Computed values

| Crystal | Space group | Functional | d(log moment)/d(log volume) | Hydrostatic bulk modulus [GPa] |
|---|---|---|---|---|
| SrIr | R-3m | r2SCAN+rVV10 | 0.30 | 27.2 |
| MoPd5Zn4 | P4/mmm | r2SCAN meta-GGA | 9.20 | 174 |
| Ni2PtCu | I4/mmm, No. 139 | r2SCAN meta-GGA | 1.04 | 213 |
| VFe4Ni3 | Immm, No. 71 | r2SCAN meta-GGA | 0.77 | 182 |
| SrBi2ScO6 | R3, No. 146 | r2SCAN meta-GGA | -0.08 | 108 |
| Ca5Zn2 | C2/c, No. 15 | r2SCAN meta-GGA | -1.18 | 24.4 |
| L12 TaCo3 | Pm-3m | r2SCAN meta-GGA | 1.30 | 252 |
| Ba3ZrRuO7 | I4mm, No. 107 | r2SCAN meta-GGA | 2.17 | 123 |
| Y3RhIr2 | P4/mmm, No. 123 | r2SCAN meta-GGA | 5.39 | 130 |
| perovskite-type YRh3B | Pm-3m, No. 221 | r2SCAN meta-GGA | 6.39 | 195 |
| FeCoGa | I4mm | r2SCAN meta-GGA | 0.64 | 156 |
| ScV5Si5 | C2/m, No. 12 | r2SCAN meta-GGA | 14.5 | 150 |
| Ag3O2(SeO4) | Cmc21 | r2SCAN meta-GGA | 0.51 | 56.2 |
| Sr2MnPt7P3 | I-4m2 | r2SCAN meta-GGA | 0.06 | 153 |
| YSc2IrO8 | Cmmm | r2SCAN meta-GGA | 1.03 | 166 |
| Zr10CoSb5 | I422, No. 97 | r2SCAN meta-GGA | 0.82 | 117 |